Computed values

formula; symmetry; system; functional; remark; result
HfZrCoNi; #38; +2% biaxial strain in the (001) plane; r2SCAN+rVV10; -; "density of states within about 0.2 eV of the Fermi energy 0.748 states/eV per atom; mean magnitude of the group velocity on the Fermi surface 3.189 10⁵ m/s; elastic strain energy 4.470 meV/atom; mean in-plane stress (negative in compression) 2.158 GPa"
HgZn3Se2Te2; #6; -; GGA-PBEsol; doubtful: the gap is so narrow that the bands may be crossed or inverted; theoretical energy gap 0.07 eV
magnesium germanium arsenide; #122; -; r²SCAN; -; formation energy -0.37 eV atom⁻¹
MgBiO3; #148; -; GGA-PBEsol; doubtful; total (electronic + ionic) dielectric constant 22.0